Calculated properties

r2SCAN+U run on Cr5Nb2W2O18 (chromium niobium tungsten oxide) [P42nm, tetragonal] finished: ρ_calc = 6.35 g/cm^3, decomposition energy (negative if stable) = 15 meV/atom